Computed values

α-cristobalite SiO₂(101) slab bearing 4.9 single silanols (≡Si-OH) per square nanometer of surface, band of the O-H stretch of weakly hydrogen-bonded OH bonded to Si (the higher in wavenumber of 2 such; 2 modes per cell) at the reacting site before the step O-H* + Ir(EtCp)(cod) → O-Ir(cod)* + EtCpH (cod = 1,5-cyclooctadiene), in-plane cell area of 1.6 nm² / rev-vdW-DF2 (remark: such values missed their lab check in r2SCAN+rVV10) / harmonic wavenumber (intensity-weighted mean) 3622 cm-1